Simulation summary

Formula; Space group; Case; Method; Electronic density of states near the Fermi level (within about 0.4 eV) [states/eV per atom]
ordered W0.8Mo0.2N; Amm2, orthorhombic; zirconium dopant on a tungsten site (ZrW) (site 3 of 4), 12.5% Zr doping; WC; 0.474